{"formula": "TaWSe2Te2", "sg": "P3m1, No. 156", "case": "Se_Te^0 defect (site 4 of 4), pure-element reservoirs, 36-atom supercell", "xc": "r2SCAN meta-GGA", "remark": "doubtful: it includes the strain energy of another functional's geometry", "defect formation energy [eV]": -0.8}